{"formula": "regular Ga–O bond near the interface between amorphous InGaZn4O7 and amorphous HfO2 on top of it", "case": "2.1 Å into the amorphous InGaZn4O7 from interface 1, total charge 0, reaction: Ga-O + H2 → Ga-H + H-O", "xc": "HISS + transition-state theory with a kT/h prefactor", "remark": "one path at one site in one model; not checked against measurements", "log10(k_f/s⁻¹) with zero-point energy correction at 125 °C": 9.3, "log10(k_f/s⁻¹) with zero-point energy correction at 400 °C": 11.0}
{"formula": "O vacancy in the vicinity of the a-InGaZnO4/a-SiO2 interface (model no. 2)", "case": "1.8 Å into the amorphous SiO2 from interface 1, total charge 0, reaction: Si-Si + H2O → Si-OH + H-Si", "xc": "HISS + transition-state theory with a kT/h prefactor", "remark": "one path at one site in one model; the bonds that change differ from those named; may include a change elsewhere in the stack; more than one step, with one saddle converged; not checked against measurements", "log10(k_f/s⁻¹) with zero-point energy correction at 125 °C": 6.4, "log10(k_f/s⁻¹) with zero-point energy correction at 400 °C": 9.3, "log10 of the ZPE-corrected reverse rate constant in s⁻¹ at 125 °C": -26.8, "log10 of the ZPE-corrected reverse rate constant in s⁻¹ at 400 °C": -10.3}
{"formula": "an O vacancy near the interface of amorphous Al2O3 on amorphous InGaZn4O7", "case": "2.1 Å into the amorphous Al2O3 from interface 2, total charge +1, reaction: H in the O vacancy → the vacancy + H on a nearby anion", "xc": "r2SCAN + transition-state theory with a kT/h prefactor", "remark": "one path at one site in one model; the reactants have a lower arrangement; not checked against measurements", "log10(k_f/s⁻¹) with zero-point energy correction at 125 °C": -1.5, "log10(k_f/s⁻¹) with zero-point energy correction at 400 °C": 4.6}
{"formula": "Si dangling bond with one Ge, one O and one Si neighbour near the interface of HfO2/SiO2 on (001)-oriented Si0.75Ge0.25 strained to Si", "case": "0.6 Å into the Si0.75Ge0.25 from interface 1, the upper (001) face of Si0.75Ge0.25 against SiO2, total charge -1, reaction: Si-H → H in one of that atom's back bonds", "xc": "HISS + transition-state theory with a kT/h prefactor", "remark": "one path at one site in one model; a carrier stays in the bands, so the reacting atoms have another charge; the same calculation in HSE06 missed its lab check", "log10(k_f/s⁻¹) with zero-point energy correction at 125 °C": -17.4, "log10(k_f/s⁻¹) with zero-point energy correction at 400 °C": -4.8}
{"formula": "a Ga dangling bond (backed by two As and one O) near the interface of Al2O3 on Ga-terminated GaAs(001)", "case": "0.8 Å into the GaAs from interface 1, the upper cation-terminated (001) face of GaAs against Al2O3, total charge -1, reaction: Ga-H + H in a bond of the channel → bare Ga + H2", "xc": "HSE06 + transition-state theory with a kT/h prefactor", "remark": "one path at one site in one model; the H2 is bound to the site; an end point may not be fully relaxed; the path dips below its start; not checked against measurements", "log10(k_f/s⁻¹) with zero-point energy correction at 125 °C": 0.2, "log10(k_f/s⁻¹) with zero-point energy correction at 400 °C": 5.7}
{"formula": "near-interface Si dangling bond (back bonds: 2 Si, 1 O) in SiO2 on Si(001)", "case": "1.2 Å into the Si from interface 1, total charge 0, reaction: Si• + HF → Si-F + H", "xc": "LC-ωPBE + transition-state theory with a kT/h prefactor", "remark": "one path at one site in one model; the released atom ends up bonded, not free; not checked against measurements", "log10(k_f/s⁻¹) with zero-point energy correction at 125 °C": 1.1, "log10(k_f/s⁻¹) with zero-point energy correction at 400 °C": 6.1, "log10 of the ZPE-corrected reverse rate constant in s⁻¹ at 125 °C": -12.9, "log10 of the ZPE-corrected reverse rate constant in s⁻¹ at 400 °C": -2.1}
{"formula": "O vacancy near the interface of monoclinic HfO2(001) on amorphous SiO2", "case": "6.0 Å into the amorphous SiO2 from interface 1, total charge +1, reaction: Si-H-Si → Si-Si + H on a nearby anion", "xc": "HISS + transition-state theory with a kT/h prefactor", "remark": "one path at one site in one model; not checked against measurements", "log10(k_f/s⁻¹) with zero-point energy correction at 125 °C": -14.5, "log10(k_f/s⁻¹) with zero-point energy correction at 400 °C": -3.0, "log10 of the ZPE-corrected reverse rate constant in s⁻¹ at 125 °C": -4.8, "log10 of the ZPE-corrected reverse rate constant in s⁻¹ at 400 °C": 2.7}
{"formula": "O dangling bond (backed by one Ge) near the interface of GeO2 on Ge(001)", "case": "5.0 Å into the amorphous GeO2 from interface 2, total charge 0, reaction: O-H + H′2 → O-H′ + HH′", "xc": "RPBE + transition-state theory with a kT/h prefactor", "remark": "one path at one site in one model; not checked against measurements", "log10(k_f/s⁻¹) with zero-point energy correction at 125 °C": -21.5, "log10(k_f/s⁻¹) with zero-point energy correction at 400 °C": -7.2, "log10 of the ZPE-corrected reverse rate constant in s⁻¹ at 125 °C": -21.5, "log10 of the ZPE-corrected reverse rate constant in s⁻¹ at 400 °C": -7.2}
{"formula": "a regular O atom near the interface of amorphous Al2O3 on amorphous In3GaZn2O8", "case": "4.2 Å into the amorphous In3GaZn2O8 from interface 2, total charge +1, reaction: O-H → H on another O, sought towards the channel's middle", "xc": "HISS + transition-state theory with a kT/h prefactor", "remark": "one path at one site in one model; not checked against measurements", "log10(k_f/s⁻¹) with zero-point energy correction at 125 °C": 10.7, "log10(k_f/s⁻¹) with zero-point energy correction at 400 °C": 11.8}
{"formula": "C dangling bond (backed by three Si, a C adatom over a second-layer C) near the interface of SiO2 on the polar faces of 4H-SiC", "case": "0.5 Å into the amorphous SiO2 from interface 1, the Si face, (0001), of 4H-SiC against SiO2, total charge 0, reaction: C• + H2 → C-H + H", "xc": "HISS + transition-state theory with a kT/h prefactor", "remark": "one path at one site in one model; the released atom ends up bonded, not free; the same calculation in HSE06 missed its lab check", "log10(k_f/s⁻¹) with zero-point energy correction at 125 °C": 5.9, "log10(k_f/s⁻¹) with zero-point energy correction at 400 °C": 9.0, "log10 of the ZPE-corrected reverse rate constant in s⁻¹ at 125 °C": -22.5, "log10 of the ZPE-corrected reverse rate constant in s⁻¹ at 400 °C": -7.8}
{"formula": "a regular In-O bond near the interface of amorphous HfO2 on amorphous In3GaZn2O8", "case": "2.3 Å into the amorphous In3GaZn2O8 from interface 1, total charge 0, reaction: among the atoms of In-O + HF, a step that breaks O-H and forms O-H", "xc": "HSE06 + transition-state theory with a kT/h prefactor", "remark": "one path at one site in one model; a more direct path may be much lower; not checked against measurements", "log10(k_f/s⁻¹) with zero-point energy correction at 125 °C": -5.3, "log10(k_f/s⁻¹) with zero-point energy correction at 400 °C": 2.3, "log10 of the ZPE-corrected reverse rate constant in s⁻¹ at 125 °C": 0.1, "log10 of the ZPE-corrected reverse rate constant in s⁻¹ at 400 °C": 5.6}
{"formula": "regular Si-O bond near the interface of orthorhombic Hf0.5Zr0.5O2(100) on amorphous SiO2", "case": "0.6 Å into the amorphous SiO2 from interface 1, total charge 0, reaction: among the atoms of Si-O + H2O, a step that breaks Hf-O, Hf-O and O-H and forms Hf-O and O-H", "xc": "HSE06 + transition-state theory with a kT/h prefactor", "remark": "one path at one site in one model; a more direct path may be much lower; not checked against measurements", "log10(k_f/s⁻¹) with zero-point energy correction at 125 °C": -9.5, "log10(k_f/s⁻¹) with zero-point energy correction at 400 °C": -0.1, "log10 of the ZPE-corrected reverse rate constant in s⁻¹ at 125 °C": 8.8, "log10 of the ZPE-corrected reverse rate constant in s⁻¹ at 400 °C": 10.7}
{"formula": "a Ga dangling bond (backed by three N) near the interface of Al2SiO5 on GaN(0001)", "case": "0.9 Å into the GaN from interface 1, the Ga face, (0001), of GaN against Al2SiO5, total charge 0, reaction: Ga• + H2 → Ga-H + H", "xc": "LC-ωPBE + transition-state theory with a kT/h prefactor", "remark": "one path at one site in one model; the released atom ends up bonded, not free; not checked against measurements", "log10(k_f/s⁻¹) with zero-point energy correction at 125 °C": 8.5, "log10(k_f/s⁻¹) with zero-point energy correction at 400 °C": 10.5}
{"formula": "Si dangling bond back-bonded to three N atoms near the interface of Si3N4 on the polar faces of GaN", "case": "1.0 Å into the amorphous Si3N4 from interface 2, the N face, (000-1), of GaN against Si3N4, total charge 0, reaction: Si• + H2O → Si-OH + H", "xc": "r2SCAN+rVV10 + transition-state theory with a kT/h prefactor", "remark": "one path at one site in one model; the released atom ends up bonded, not free; not checked against measurements", "log10(k_f/s⁻¹) with zero-point energy correction at 125 °C": 11.0, "log10(k_f/s⁻¹) with zero-point energy correction at 400 °C": 12.0}
{"formula": "near-interface dangling-bond defect on a Si atom bonded to three other Si atoms, in HfO2/SiO2 on (001) silicon", "case": "0.6 Å into the Si from interface 4, the lower (001) face of Si against SiO2, total charge 0, reaction: Si• + NH3 → Si-NH2 + H", "xc": "RPBE + transition-state theory with a kT/h prefactor", "remark": "one path at one site in one model; the released atom ends up bonded, not free; the bonds that change differ from those named; not checked against measurements", "log10(k_f/s⁻¹) with zero-point energy correction at 125 °C": -1.4, "log10(k_f/s⁻¹) with zero-point energy correction at 400 °C": 4.7}
{"formula": "near-interfacial Si DB (back bonds to 2 O and 1 Si) in the SiO2/Si0.75Ge0.25(110) structure with Si0.75Ge0.25 constrained in-plane to the Si lattice", "case": "1.4 Å into the amorphous SiO2 from interface 1, total charge 0, reaction: Si-H + HF → Si-F + H2", "xc": "r2SCAN + transition-state theory with a kT/h prefactor", "remark": "one path at one site in one model; not checked against measurements", "log10(k_f/s⁻¹) with zero-point energy correction at 125 °C": -3.7, "log10(k_f/s⁻¹) with zero-point energy correction at 400 °C": 3.3}